* BaIrNiCu (space group R3m), Ag substituting for Ir, 1 in 8: DFT-PBEsol substitutional energy 0.17 eV
* Hf2Se3Te (space group Pm), Cl substituting for Se (site 2 of 3), 1 in 12: mBEEF (remark: doubtful: it includes the strain energy of another functional's geometry) substitutional energy -0.44 eV
* GaCoB2O6 (space group #148), point defect Sn_Ga, 1 in 4: DFT-HSE06 (remark: doubtful: the cells may be in different spin or electronic states, so their differences needn't come from the stated change) total magnetic moment per cell 15 μ_B, largest local spin magnetic moment μ_spin 3.238 μ_B
* wurtzite GaN (space group P63mc), Ca substituting for Ga, 1 in 18: PET-OMat-S (machine-learned potential) substitutional energy 1.06 eV
* WRuO5 (space group #51): CHGNet 0.3.0 (machine-learned potential) bulk modulus B_0 144 GPa
* Mo4AlS8 (space group I-4m2): DFT-r2SCAN net magnetization 0.08 μB/atom
* GaZnMn4C2 (space group #187), point defect V_Ga×, 32-atom cell, from the pure elements: DFT-r2SCAN formation energy E_f 1.86 eV
* CrW2TiN2 (110) (space group #99), 8.4 Å film: DFT-r2SCAN average distance from each atom to its closest neighbor 2.047 Å, film thickness measured between the outermost atomic centers 6.756 Å, minimum interatomic distance 1.959 Å
* Pd2CaSb (space group #62): DFT-r2SCAN formation energy from the elements -0.84 eV atom⁻¹
* Ni5Pd2Pt2 (100) (space group #12), 20.8 Å film: HISS (remark: doubtful: the cells may be in different spin or electronic states, so their differences needn't come from the stated change) mean density of states in a window of roughly ±0.2 eV centred on E_F 0.236 states/eV per atom, degree of spin polarisation around E_F -16.60 %, largest local spin magnetic moment μ_spin 1.424 μ_B
* Pd3Fe (100) (space group #139), 5.8 Å film: DFT-PBEsol mean density of states in a window of roughly ±0.2 eV centred on E_F 1.061 states/eV per atom, degree of spin polarisation around E_F -49.31 %, largest local spin magnetic moment μ_spin 3.372 μ_B
* PtTiSi (space group #62), point defect C_i×, 24-atom cell, from the pure elements: DFT-r2SCAN formation energy E_f 2.11 eV
* thortveitite (Sc2Si2O7) (space group C2/m), V substituting for Si, 1 in 8: DFT (LDA) (remark: doubtful: it includes the strain energy of another functional's geometry) substitutional energy 1.99 eV
* In4PdIrBa2 (space group #38): DFT-PBEsol mean atomic volume 25.4 Å3/atom
* gold(II) fluoride (space group #64), point defect Cu_Au, 1 in 8: r2SCAN+D3(BJ) largest local spin magnetic moment μ_spin 0.672 μ_B
* copper(II) tetracyanidoborate (space group #12), 2D form, 2 layers: HSE06+D3 largest local spin magnetic moment μ_spin 0.791 μ_B
* LaNiCuGa (space group R3m), (11-20) surface, 10.5 Å film: DFT-r2SCAN surface energy per unit area 1.28 J/m²
* Cu3Au (space group #194): N12 mean density of states in a window of roughly ±0.4 eV centred on E_F 0.305 states/eV per atom
* HfRuSi (space group Pnma), (010) surface, 8.1 Å film: DFT-HSE06 (remark: doubtful: it includes the strain energy of another functional's geometry) surface energy per unit area 2.84 J/m²
* Al2LaCaSi2 (space group #12): SevenNet-0 (machine-learned potential) bulk modulus B_0 52 GPa
* Ti2Ni2Zn3 (space group R-3m), (10-11) surface, 10.7 Å film: DFT-PBEsol mean density of states in a window of roughly ±0.2 eV centred on E_F 0.637 states/eV per atom
* MoNbN (11-20) (space group #156), 6.2 Å film: DFT-r2SCAN average distance from each atom to its closest neighbor 2.021 Å, film thickness measured between the outermost atomic centers 4.666 Å, minimum interatomic distance 1.966 Å
* Ag3Mg (0001) (space group #194), 4.7 Å film: AM05 mean density of states in a window of roughly ±0.2 eV centred on E_F 0.307 states/eV per atom
* TiW4 (space group I4/m), (110) surface, 10.0 Å film: DFT-HSE06 calculated energy band gap 0.00 eV